First-principles data

Cd3Ta6O11 [#164] by r2SCAN+rVV10 -> net spin moment 0.00 μ_B/atom